First-principles data

With HSE06, we obtain for Zn10S2TeSe7 (space group P1) (close pair) a length of lattice vector a of 10.64 Å, a cell parameter along the b axis of 10.64 Å, a lattice constant c of 10.64 Å and a shortest Te–Te distance of 4.034 Å.
Calculations on Nb_La in rhombohedral perovskite CuLaO3 (1 out of 8) with PBEsol yield a length of lattice vector a of 5.442 Å, a lattice constant c of 13.36 Å, a ⟨d⟩ from the doped site to its 9 NNs of 2.324 Å and a ΔV_atom/V_atom of 0.717 %.
Calculations on monoclinic Al3GaGe2W3 (space group C2) with r2SCAN yield a length of lattice vector a of 4.829 Å, a cell parameter along the b axis of 8.358 Å and a lattice constant c of 6.673 Å.
Calculations on tetragonal AgLa2Ni4P3 (space group P-4m2) with PBEsol yield a length of lattice vector a of 4.056 Å and a lattice constant c of 9.463 Å.
With PBEsol, we obtain for K_V in L12 Pd3V (1 out of 8) a length of lattice vector a of 3.865 Å, a ⟨d⟩ from the doped site to its 12 NNs of 2.859 Å and a ΔV_atom/V_atom of 2.216 %.
With r2SCAN, we obtain for In substituting for Ir in NbIr3 (space group Pm-3m) (1 in 24) a length of lattice vector a of 3.919 Å, a ⟨d⟩ from the doped site to its 12 NNs of 2.830 Å and a ΔV_atom/V_atom of 1.197 %.
Calculations on triclinic Al2As2InN (space group P1) with PBEsol yield a length of lattice vector a of 3.726 Å, a cell parameter along the b axis of 5.320 Å, a lattice constant c of 6.616 Å, a density ρ of 4.785 g/cc, an avg. NN distance rNN of 2.153 Å and an avg. NN distance (Al) of 1.970 Å.
Calculations on Se_B in AlB2-type B2Ti (space group P6/mmm) (1 out of 16) with r2SCAN yield a length of lattice vector a of 3.092 Å, a lattice constant c of 3.280 Å, a ⟨d⟩ from the doped site to its 3 NNs of 1.995 Å and a ΔV_atom/V_atom of 5.986 %.
Calculations on monoclinic ordered PbS0.375Se0.375Te0.25 (space group Pm) with r2SCAN yield a length of lattice vector a of 7.561 Å, a cell parameter along the b axis of 4.376 Å and a lattice constant c of 14.54 Å.
With r2SCAN, we obtain for orthorhombic CoNiSi2 (space group Pmc2_1) a length of lattice vector a of 3.118 Å, a cell parameter along the b axis of 5.774 Å, a lattice constant c of 5.181 Å, a density ρ of 6.188 g/cc, an avg. NN distance rNN of 2.259 Å and a shortest nearest-neighbor distance of 2.245 Å.
With r2SCAN, we obtain for Nb_Al in trigonal AlB2 (space group P-3m1) (1 out of 18) a length of lattice vector a of 2.991 Å, a lattice constant c of 3.292 Å, a ⟨d⟩ from the doped site to its 12 NNs of 2.434 Å and a ΔV_atom/V_atom of 0.751 %.
With r2SCAN, we obtain for Li substituting for Au (next to 10 Au and 2 Sn) in Au5Sn (space group R32) (1 in 20) (remark: doubtful: the k-mesh, or the interpolation on it, may be too coarse) a length of lattice vector a of 5.112 Å and a lattice constant c of 14.54 Å.